Simulation summary

MgPd3In3 (space group R-3m), Pb substituting for In, 1 in 12 by LDA (VWN) -> DOS near E_F (about ±0.4 eV) 0.418 states/eV per atom
Zr2AuGe2 (space group P4/mbm), (100) surface, 10.2 Å film by MS1 (remark: doubtful: it includes the strain energy of another functional's geometry) -> E_surf 1.66 J m-2
hexagonal Zr3Rh2PdAl3 (space group P-62m) by DFT-r2SCAN -> DOS near E_F (about ±0.2 eV) 0.442 states/eV per atom
GaCl (space group C2/m), sheet, 1 layer by MS0 -> electron affinity χ 3.72 eV
monoclinic strontium disulfide (space group C2/c) by r²SCAN+rVV10 -> E_f -1.72 eV/atom
orthorhombic Pt5NiGe4 (space group Amm2), neutral Pt vacancy (V_Pt) (site 1 of 3), vs. pure elements, 30 atoms/cell by DFT-HSE06 (remark: doubtful: it includes the strain energy of another functional's geometry) -> E_form 1.24 eV
trigonal Hf2CrN3 (space group P-3m1), Mn on the Cr site (Mn_Cr), 1/8 substitution by PBEsol+DMFT -> long-time d-shell moment in the paramagnet (maximum over sites) 4.532 μB, highest instantaneous on-site magnetic moment of the d electrons 4.587 μB
monoclinic Fr2Se3 (space group Cc), neutral Fr vacancy (V_Fr) (7-fold site), 30-atom simulation cell by DFT-r2SCAN -> average outward breathing displacement of the defect's nearest neighbours 0.111 Å, largest displacement of a host atom 0.271 Å